Computed values

* trigonal GaAl₂P₂As(112̄0) slab (P3m1), 3.9 Å thin film: HSE06@PBE ionization potential (IP) 6.2 eV
* GeTe, (112̄0)-cut slab, thickness ≈ 8 Å: rev-vdW-DF2 unit-cell parameter a 4.364 Å, b lattice parameter 7.307 Å, average nearest-neighbor distance 2.805 Å, thickness between the outermost atoms 6.485 Å
* LaAuAl3 (I4mm), (100) surface, 6.6 Å film: DFT (PBE) average DOS within approximately ±0.2 eV of the Fermi level 0.582 states/eV per atom
* MgZnO2 (P3m1), neutral Zn vacancy, 36-atom cell, from the pure elements: MS2 (remark: doubtful: it includes the strain energy of another functional's geometry) formation energy E_f 5.6 eV